DFT results

## GeSe₂ (I-42d, tetragonal), substitutional I impurity at the Se site, 1 of 32 replaced
LDA results
remark: doubtful: the moment doesn't fit the electron count, so bands are partly filled on this k-mesh
net spin magnetization integrated over the cell: 0.832 Bohr magnetons
maximum site-projected spin moment: 0.059 Bohr magnetons

## K₃Ag₃Sb₂ (R-3m, rhombohedral), substitutional Ge impurity at the Sb site, 1 of 8 replaced
r2SCAN+rVV10 results
net spin magnetization integrated over the cell: 1 Bohr magnetons
maximum site-projected spin moment: 0.250 Bohr magnetons

## SrZrTeO6 (P312), Ta substituting for Zr, 1 in 6
r2SCAN results
remark: doubtful: the moment doesn't fit the electron count, so bands are partly filled on this k-mesh
net spin magnetization integrated over the cell: 0.556 Bohr magnetons
maximum site-projected spin moment: 0.079 Bohr magnetons

## LaSe₂ (Pma2, orthorhombic), substitutional Sb impurity at the Se site (site 4 of 4), 1 of 16 replaced
r2SCAN+rVV10 results
remark: doubtful
net spin magnetization integrated over the cell: 0.333 Bohr magnetons
maximum site-projected spin moment: 0.046 Bohr magnetons

## Sr₄HgPb₂ (R-3m, rhombohedral), substitutional Lu impurity at the Sr site (7-fold site), 1 of 16 replaced
r2SCAN results
remark: doubtful: the moment doesn't fit the electron count, so bands are partly filled on this k-mesh
net spin magnetization integrated over the cell: 0.556 Bohr magnetons
maximum site-projected spin moment: 0.058 Bohr magnetons

## rutile-type SiO₂, substitutional Ir impurity at the Si site, 1 of 16 replaced
PBEsol results
net spin magnetization integrated over the cell: 1 Bohr magnetons
maximum site-projected spin moment: 0.470 Bohr magnetons

## NaAgO (Cmme, orthorhombic), substitutional Co impurity at the Ag site, 1 of 8 replaced
PBEsol results
net spin magnetization integrated over the cell: 2 Bohr magnetons
maximum site-projected spin moment: 1.686 Bohr magnetons

## AgCu₂PS₄ (Pmn2₁, orthorhombic), substitutional Fe impurity at the P site, 1 of 4 replaced
r2SCAN results
net spin magnetization integrated over the cell: 3 Bohr magnetons
maximum site-projected spin moment: 3.154 Bohr magnetons

## Na₃VBr₆ (C2, monoclinic), neutral Br vacancy (site 2 of 3), 30-atom host supercell
r2SCAN+D3(BJ)-ATM results
net spin magnetization integrated over the cell: 7 Bohr magnetons
maximum site-projected spin moment: 2.334 Bohr magnetons

## Li₂YBiTe₄ (P2/m, monoclinic), neutral Li-on-Te antisite defect (next to 2 Bi, 3 Li and 1 Y), 32-atom host supercell
PBEsol results
remark: doubtful
net spin magnetization integrated over the cell: 0.333 Bohr magnetons
maximum site-projected spin moment: 0.056 Bohr magnetons

## ilmenite-type LiNbO₃ (R-3, rhombohedral), substitutional Co impurity at the Li site, 25% Co-doped
PBEsol+U results
net spin magnetization integrated over the cell: 2 Bohr magnetons
maximum site-projected spin moment: 2.170 Bohr magnetons

## InSbSe₃, substitutional Pb impurity at the In site in a sheet, 25% Pb-doped
LDA results
remark: doubtful: the moment doesn't fit the electron count, so bands are partly filled on this k-mesh
net spin magnetization integrated over the cell: 0.735 Bohr magnetons
maximum site-projected spin moment: 0.112 Bohr magnetons

## YBiO₃ (C2/c, monoclinic), substitutional Pb impurity at the Bi site, 1 of 8 replaced
PBEsol results
net spin magnetization integrated over the cell: 1 Bohr magnetons
maximum site-projected spin moment: 0.169 Bohr magnetons

## MgAg₂TiS₄ (I-4, tetragonal), substitutional Br impurity at the S site, 1 of 16 replaced
PBEsol+SOC results
net spin magnetization integrated over the cell: 0.998 Bohr magnetons
maximum site-projected spin moment: 0.645 Bohr magnetons
max. abs. orbital moment on a single atom: 0.028 Bohr magnetons

## In₅Ga₂P₇ (R3m, rhombohedral), substitutional Ge impurity at the Ga site (site 2 of 2), 1 of 6 replaced
r2SCAN results
remark: doubtful: the moment doesn't fit the electron count, so bands are partly filled on this k-mesh
net spin magnetization integrated over the cell: 0.750 Bohr magnetons
maximum site-projected spin moment: 0.101 Bohr magnetons

## α-quartz GeO₂ (P3₁21, trigonal), substitutional Na impurity at the Ge site, 1 of 9 replaced
PBEsol results
net spin magnetization integrated over the cell: 1 Bohr magnetons
maximum site-projected spin moment: 0.631 Bohr magnetons

## BaSnF₆ (Fm-3m, cubic), neutral interstitial Cu atom, 32-atom host supercell
PBEsol results
net spin magnetization integrated over the cell: 1 Bohr magnetons
maximum site-projected spin moment: 0.474 Bohr magnetons

## anticotunnite Li₂O, substitutional Cr impurity at the Li site (3-fold site), 1 of 32 replaced
PBEsol results
net spin magnetization integrated over the cell: 5 Bohr magnetons
maximum site-projected spin moment: 3.518 Bohr magnetons

## W2MoS4Te2, neutral Mo-on-Te antisite (next to 1 Mo and 2 W) in a sheet, 27-atom cell
PBEsol results
net spin magnetization integrated over the cell: 2 Bohr magnetons
maximum site-projected spin moment: 1.453 Bohr magnetons

## chalcopyrite AgGaS₂, substitutional Ti impurity at the Ga site, 1 of 8 replaced
r2SCAN results
net spin magnetization integrated over the cell: 0.998 Bohr magnetons
maximum site-projected spin moment: 0.824 Bohr magnetons

## Zn4SeTe3 (P3m1), neutral Zn interstitial, 32-atom cell
r2SCAN results
remark: doubtful
net spin magnetization integrated over the cell: 0.111 Bohr magnetons
maximum site-projected spin moment: 0.037 Bohr magnetons

## Mg₂SiO₄ (P-3m1, trigonal), substitutional Pt impurity at the Mg site (site 2 of 2), 25% Pt-doped
BLYP results
net spin magnetization integrated over the cell: 2 Bohr magnetons
maximum site-projected spin moment: 1.153 Bohr magnetons

## TiS₃ (P2₁/m, monoclinic), substitutional Cr impurity at the S site (site 3 of 3), 1 of 24 replaced
r2SCAN results
net spin magnetization integrated over the cell: 4 Bohr magnetons
maximum site-projected spin moment: 3.069 Bohr magnetons

## CuIrS₂ (P2₁/m, monoclinic), substitutional Ti impurity at the Ir site, 1 of 8 replaced
PBEsol results
remark: doubtful: the moment doesn't fit the electron count, so bands are partly filled on this k-mesh
net spin magnetization integrated over the cell: 0.809 Bohr magnetons
maximum site-projected spin moment: 0.428 Bohr magnetons

## Ga₄Al₄N₇P (Cm, monoclinic), neutral Al vacancy (site 2 of 4), 32-atom host supercell
PBEsol results
remark: doubtful: a label or description may not fit the structure that was computed
net spin magnetization integrated over the cell: 0.361 Bohr magnetons
maximum site-projected spin moment: 0.156 Bohr magnetons

## fergusonite YNbO₄, substitutional Rh impurity at the Nb site, 1 of 4 replaced
r2SCAN results
net spin magnetization integrated over the cell: 2 Bohr magnetons
maximum site-projected spin moment: 0.921 Bohr magnetons

## orthorhombic ZnGeN₂ (Pna2₁, orthorhombic), substitutional Si impurity at the N site (site 1 of 2), 1 of 16 replaced
PBEsol results
net spin magnetization integrated over the cell: 1 Bohr magnetons
maximum site-projected spin moment: 0.228 Bohr magnetons

## CaTl₂HgF₆ (P1, triclinic), neutral Tl vacancy (6-fold site), 30-atom host supercell
LDA results
net spin magnetization integrated over the cell: 1 Bohr magnetons
maximum site-projected spin moment: 0.403 Bohr magnetons

## Cs₂CdNiF₆ (Fm-3m, cubic), substitutional Al impurity at the Cd site, 1 of 4 replaced
PBEsol+SOC results
remark: not the ground state
net spin magnetization integrated over the cell: 6.988 Bohr magnetons
maximum site-projected spin moment: 1.631 Bohr magnetons
max. abs. orbital moment on a single atom: 0.206 Bohr magnetons

## ilmenite NiTiO₃, substitutional Cu impurity at the Ni site, 25% Cu-doped
r2SCAN results
remark: not the ground state
net spin magnetization integrated over the cell: 7 Bohr magnetons
maximum site-projected spin moment: 1.669 Bohr magnetons

## M-type GdTaO₄, substitutional vanadium impurity at the Ta site, 1 of 4 replaced
r2SCAN results
net spin magnetization integrated over the cell: 28 Bohr magnetons
maximum site-projected spin moment: 6.751 Bohr magnetons

## K2TlFeO4 (I-4), Ti substituting for Fe, 1 in 4
r2SCAN results
remark: not the ground state; doubtful: the moment doesn't fit the electron count, so bands are partly filled on this k-mesh
net spin magnetization integrated over the cell: 14.41 Bohr magnetons
maximum site-projected spin moment: 3.915 Bohr magnetons